First-principles data

Y2NbNi9 (P4/mmm, #123) by r2SCAN meta-GGA -> shortest Nb–Ni bond length 2.54 Å, nearest-neighbour spacing d(Ni–Ni) 2.54 Å, shortest Y–Ni bond length 2.65 Å
BaPd2InSb (P4/nmm, #129) by r2SCAN+rVV10 -> shortest Pd–In bond length 2.71 Å, shortest Pd–Sb bond length 2.72 Å, shortest Ba–Pd bond length 3.51 Å
CeAgAl3 (I4mm) by r2SCAN meta-GGA -> shortest Ag–Al bond length 2.52 Å, shortest Ce–Al bond length 3.21 Å
La4Co3 (R-3m, #166) by r2SCAN meta-GGA -> shortest La–Co bond length 3.04 Å
Hf2ZrNiPd3As4 (Pm, #6) by r2SCAN meta-GGA -> shortest Ni–As bond length 2.39 Å, shortest Pd–As bond length 2.45 Å, shortest Zr–As bond length 2.65 Å, shortest Hf–As bond length 2.72 Å
BaCa14Mg (Amm2, #38) by r2SCAN meta-GGA -> shortest Ca–Mg bond length 3.82 Å, nearest-neighbour spacing d(Ca–Ca) 3.84 Å, shortest Ba–Ca bond length 3.90 Å
MgPuN2 (C2/m, #12) by r2SCAN meta-GGA -> shortest Mg–N bond length 2.24 Å, shortest Pu–N bond length 2.25 Å
Ni2PtAu (P4/mmm) by r2SCAN meta-GGA -> shortest Ni–Pt bond length 2.60 Å, shortest Ni–Au bond length 2.70 Å
Y3AuTe2 (Fddd) by r2SCAN+rVV10 -> shortest Y–Au bond length 2.90 Å, shortest Y–Te bond length 3.05 Å
Fe3Ti(PO4)6 (R3, #146) by r2SCAN+U -> shortest P–O bond length 1.52 Å, shortest Ti–O bond length 1.93 Å, shortest Fe–O bond length 1.96 Å
Ba3SmRhO6 (R-3c, #167) by r2SCAN meta-GGA -> shortest Rh–O bond length 2.12 Å, shortest Sm–O bond length 2.34 Å, shortest Ba–O bond length 2.69 Å
Li2SbPO2F6 (P1, #1) by r2SCAN meta-GGA -> shortest P–O bond length 1.48 Å, shortest P–F bond length 1.54 Å, shortest Li–F bond length 1.80 Å, shortest Sb–F bond length 1.93 Å
AlTa3N4 (Pm-3m, #221) by r2SCAN meta-GGA -> shortest Al–N bond length 2.18 Å, shortest Ta–N bond length 2.18 Å
NiPt3Ag2 (P-3m1, #164) by r2SCAN meta-GGA -> shortest Ni–Pt bond length 2.59 Å, nearest-neighbour spacing d(Ag–Ag) 2.77 Å, nearest-neighbour spacing d(Pt–Pt) 2.77 Å
Zn2Pt2O7 (Fd-3m, #227) by r2SCAN meta-GGA -> shortest Pt–O bond length 1.95 Å, shortest Zn–O bond length 2.13 Å
Fe6Ga (R-3m, #166) by r2SCAN meta-GGA -> nearest-neighbour spacing d(Fe–Fe) 2.41 Å, shortest Fe–Ga bond length 2.51 Å
SrCa2Ga6 (P6/mmm, #191) by r2SCAN meta-GGA -> nearest-neighbour spacing d(Ga–Ga) 2.43 Å, shortest Ca–Ga bond length 3.35 Å, shortest Sr–Ga bond length 3.36 Å
LaYMgAl (F-43m, #216) by r2SCAN meta-GGA -> shortest La–Al bond length 3.28 Å, shortest Y–Mg bond length 3.28 Å
SrGe2B2O8 (Pnma, #62) by r2SCAN meta-GGA -> shortest B–O bond length 1.45 Å, shortest Ge–O bond length 1.74 Å, shortest Sr–O bond length 2.52 Å
glaserite-type K3YbV2O8 by r2SCAN meta-GGA -> shortest V–O bond length 1.64 Å, shortest Yb–O bond length 2.21 Å, shortest K–O bond length 2.55 Å
Ca3Pd9B2Bi (P-3m1) by r2SCAN meta-GGA -> shortest Pd–B bond length 2.05 Å, shortest Pd–Bi bond length 2.75 Å, shortest Ca–Pd bond length 2.93 Å
Sr2Ni3PtGe4 (P-4m2, #115) by r2SCAN meta-GGA -> shortest Ni–Ge bond length 2.42 Å, shortest Pt–Ge bond length 2.49 Å, shortest Sr–Ge bond length 3.23 Å
C10H8Cl2Fe (C2/c, #15) by r2SCAN+rVV10 -> shortest C–H bond length 1.08 Å, nearest-neighbour spacing d(C–C) 1.42 Å, shortest C–Cl bond length 1.73 Å, shortest Fe–C bond length 2.02 Å
Zr2Pd4GaAl (P-3m1) by r2SCAN meta-GGA -> shortest Pd–Al bond length 2.58 Å, shortest Pd–Ga bond length 2.59 Å, shortest Zr–Pd bond length 2.84 Å
FeVO4-I by r2SCAN+U -> shortest V–O bond length 1.65 Å, shortest Fe–O bond length 1.87 Å
YHfN2 (R-3m, #166) by r2SCAN meta-GGA -> shortest Hf–N bond length 2.27 Å, shortest Y–N bond length 2.43 Å
SrPdZnGe2 (I-4m2) by r2SCAN meta-GGA -> shortest Pd–Ge bond length 2.56 Å, shortest Zn–Ge bond length 2.56 Å, shortest Sr–Ge bond length 3.31 Å
Ag2Cu3F8 (P-1, #2) by r2SCAN+U -> shortest Cu–F bond length 1.87 Å, shortest Ag–F bond length 2.38 Å
Au2PbBi (Amm2, #38) by r2SCAN meta-GGA -> nearest-neighbour spacing d(Au–Au) 2.91 Å, shortest Au–Bi bond length 2.93 Å, shortest Au–Pb bond length 2.93 Å
Pd3Bi2 (Ibam, #72) by r2SCAN meta-GGA -> nearest-neighbour spacing d(Pd–Pd) 2.72 Å, shortest Pd–Bi bond length 2.74 Å
Ti5Sn2C3 (R-3m, #166) by r2SCAN meta-GGA -> shortest Ti–C bond length 2.10 Å, shortest Ti–Sn bond length 2.95 Å
CsZrF5 (P4/mmm, #123) by r2SCAN meta-GGA -> shortest Zr–F bond length 1.98 Å, shortest Cs–F bond length 3.10 Å